When the dissociation of adsorbed CHOH into adsorbed COH and H on Ru(101̄5) is calculated with harmonic transition-state theory on rev-vdW-DF2 (remark: this method missed its lab check on barriers), the log10(k1/s⁻¹), forward step, T = 200 °C is 10.4, the log10(k1/s⁻¹), forward step, T = 300 °C is 10.9, the log10(k1/s⁻¹), forward step, T = 400 °C is 11.2 and the log10 of the reverse rate constant in s⁻¹ at 300 °C, per site at unit coverages is 4.8. We ran harmonic transition-state theory on optB88-vdW//rev-vdW-DF2 on CO_ads → C_ads + O_ads on Mo(110) (C precoverage = 8.9 nm⁻²) (1.12 nm² cell) (remark: the same calculation in rev-vdW-DF2 missed its lab check on clean surfaces' barriers; the surface itself rearranges; the layer rearranges into a higher form than its reference, and a lower one may exist; the layer has a lower arrangement that the search missed; may include a further rebuilding of the surface) and found that its log10(k1/s⁻¹), forward step, T = 200 °C is 5.3, its log10(k1/s⁻¹), forward step, T = 300 °C is 6.6, its log10(k1/s⁻¹), forward step, T = 400 °C is 7.6 and its log10 of the reverse rate constant in s⁻¹ at 300 °C, per site at unit coverages is -8.1.